Calculated properties

crystal	system	method	remark	Cu 2p3/2 binding energy (referenced to the Fermi level, calibrated to one measured line) [eV]	XPS chemical shift of Cu 2p3/2 from the substrate component [eV]
uncovered (111) face of copper	surface Cu atom (bonded to H and 9 Cu; level with the adsorbate-free surface's top heavy atom; one of 2 alike) beside the adsorbed product of the step N2H4 → NHNH2* + H* (N2H4 dissociates at a bond to H), adsorption density 1.14 nm⁻²	PBEsol ΔSCF on r²SCAN+rVV10 geometries	the product may have lower forms	932.76	-0.05